r²SCAN+rVV10 predicts that rock-salt magnesium sulphide has a net magnetic moment of 0.0 μB/atom. r²SCAN gives Ba6Ni3O11 (space group Immm) (remark: the magnetic order is undecided) a net magnetic moment of 0.1 μB/atom. r²SCAN predicts that Ti3MoMn6Al2 (space group P3m1) (remark: the magnetic order is undecided) has a net magnetic moment of 0.0 μB/atom. r²SCAN gives ReRu (space group P-6m2) a net magnetic moment of 0.0 μB/atom. r²SCAN gives AlTi3N5 (space group I-4m2) a net magnetic moment of 0.0 μB/atom. r²SCAN predicts that SrSn2 (space group R-3m) has a net magnetic moment of 0.0 μB/atom. r²SCAN+U gives Cu3HgO4 (space group P-1) a net magnetic moment of 0.0 μB/atom. r²SCAN predicts that BaPbZr2O6 (space group R3) has a net magnetic moment of 0.0 μB/atom. r²SCAN+U predicts that Tm2Cr2O7 (space group Cm) (remark: 4f moments left out) has a net magnetic moment of 0.0 μB/atom. r²SCAN predicts that Cu15O12(AsO4)2 (space group P1) has a net magnetic moment of 0.0 μB/atom. r²SCAN predicts that Hf2Ni5N (space group P2_1/m) (remark: the magnetic order is undecided) has a net magnetic moment of 0.0 μB/atom. r²SCAN gives Sc2HfN (space group C222_1) (remark: the magnetic order is undecided) a net magnetic moment of 0.4 μB/atom.